Computed values

Compound	Space group	Theory	Result
Mn5As3O12Cl	P63/m, no. 176	DFT-HSE06	computed lowest direct bandgap 3.49 eV
Rh6WTi	P-6m2, no. 187	DFT-r2SCAN	bulk modulus 283 GPa